CsKS (R-3m), on the lattice of CsRbS by HSE06 → calculated smallest direct gap 3.065 eV
MgBi4O8 (P-1), -2% biaxial strain in the (001) plane by GW (G0W0 from HSE06) → calculated smallest direct gap 2.678 eV